r2SCAN run on In-Ga-Zn oxide (amorphous, 2:2:1 metal atomic ratio), Ga atom (bonded to 4 O at 1.83 to 1.92 Å), defect-free, quenched sample 8 (remark: such values missed their lab check; a learned potential made the glass) finished: ⁷¹Ga quadrupole coupling C_Q (eQV_zz/h) = -14.6 MHz, EFG asymmetry parameter η = 0.09
r2SCAN on r2SCAN+rVV10 geometries run on freestanding Hf0.5Zr0.5O2 membrane with (101) faces and 3 cation layers, derived from the tetragonal P42/nmc polymorph, indexed on a 3.6 × 3.6 × 5.2 Å cell, Hf and Zr in alternate planes, with 4 H2O taken up on each face per 45 Å² cell (remark: not checked against measurements; it may have no barrier to the lower form; only metastable) finished: energy above the monoclinic bulk (space group P21/c), with H2O referenced to the free molecule at 0 K = -41.6 meV per cation